DFT results

An In atom (bonded to 6 O; 3.80 Å from the defect) at an O vacancy (charge +2; the missing O was bonded to 1 In and 3 Zn; nearest metals Zn at 2.0 Å, Zn at 2.2 Å, Zn at 2.5 Å, In at 2.6 Å and Zn at 3.4 Å) in amorphous indium zinc oxide with an atomic In:Zn ratio of 1:1 was studied in DFT (r2SCAN) (remark: not checked against measurements; a learned potential made the glass; without the cell's charged background, about 0.2 eV higher per unit of positive charge; with the core hole its sign may differ), where its In 1s binding energy shift without final-state effects, relative to the In average in the defect-free film equals -0.04 eV and its defect-induced initial-state shift in the In 1s binding energy of the same atom equals -0.08 eV. Within scalar-relativistic r2SCAN, an isolated Si⁰–Re⁰ atom pair (most stable electronic state found within the spin-unrestricted approach) is found to have a net number of unpaired spins at a separation of 1.2 Å of 1, a net number of unpaired spins at a separation of 1.3 Å of 3, a net number of unpaired spins at a separation of 1.4 Å of 3, a net number of unpaired spins at a separation of 1.5 Å of 3, a net number of unpaired spins at a separation of 1.6 Å of 3 and a net number of unpaired spins at a separation of 1.8 Å of 3. Al(CH3CH(CH2)CH3)(CH3CH(CH3)O) adsorbed on Al-terminated γ-TiAl(110) was studied in rev-vdW-DF2 (remark: this method missed its lab check), where its formation energy w.r.t. Al(s) + CH<sub>4</sub>(g) + H<sub>2</sub>O(g) + H<sub>2</sub>(g) equals 1.92 eV. A Cl atom (bonded to 3 Ru of the surface) of the adsorbed product of the step HfCl4 → HfCl3* + Cl* on bare Ru(0001) surface (adsorbate coverage of 0.99 per nm²) was studied in r2SCAN ΔSCF on r2SCAN+rVV10 geometries (remark: not checked against measurements; the product may have lower forms), where its Cl 2p3/2 binding energy shift relative to Cl bonded to Hf in gas-phase HfCl<sub>4</sub> (work function of the adsorbate-free surface added) equals -2.23 eV, its initial-state contribution to the chlorine 2p3/2 chemical shift from chlorine bonded to hafnium in HfCl<sub>4</sub> vapour, corrected by adding the adsorbate-free substrate's work function equals 0.87 eV and its core-hole screening part of the Cl 2p3/2 CLS relative to Cl bonded to Hf in an isolated HfCl<sub>4</sub> molecule, with the pre-adsorption surface work function added to the binding energy equals -3.10 eV. Within hybrid DFT (HSE06), missing O atom near the interface of amorphous Al<sub>2</sub>O<sub>3</sub> with amorphous In<sub>3</sub>GaZn<sub>2</sub>O<sub>8</sub> (d = 6.7 Å into a-In<sub>3</sub>GaZn<sub>2</sub>O<sub>8</sub> from interface 2, 4 In nearest neighbors, E<sub>F</sub> − E<sub>V</sub>(a-In<sub>3</sub>GaZn<sub>2</sub>O<sub>8</sub>) = 0, O<sub>2</sub>-molecule chemical potential) (remark: one site in one model; not checked against measurements) is found to have a ΔH<sub>f</sub> (q = 0) of 2.55 eV. Interstitial Cr at the perfect 60° dislocation in Si (Fd-3m) (Burgers vector 1/2⟨110⟩, line along ⟨110⟩, glide plane (111), core structure: glide set, with a 5/7 ring and its core atoms paired along the line, one defect per 15.4 Å of line) was studied in dielectric-dependent r2SCAN hybrid on r2SCAN geometries (remark: the same calculation in r2SCAN missed its lab check), where its E<sub>b</sub> to the dislocation (q = +1, E<sub>b</sub> > 0 attractive) equals 0.59 eV. Si–N bond cleavage by aqueous HF<sub>2</sub>⁻ in the silicon nitride cluster model SiF<sub>3</sub>-NHSiH<sub>3</sub> (no further explicit waters, etchant at 1 mol/L, associative path) was studied in r2SCAN-D4/SMD//B3LYP-D4 (remark: this method missed its lab check; the change with temperature is unreliable; with so few waters the separated reactants lie too high, so the etchant seems too reactive; ωB97M-V's Si-N barriers are far below those from measured etch rates), where its log10 of the Eyring rate constant per bond (s⁻¹) at 80 °C and 1 M etchant equals 7.9. Within r2SCAN+rVV10//rev-vdW-DF2, the reaction Ti(NH2)F3* → TiF3* + NH2* on N/Ti-terminated TiN(100) (remark: this method puts whole depositions too far uphill) is found to have a reaction energy at infinite separation of the adsorbed species of 1.93 eV.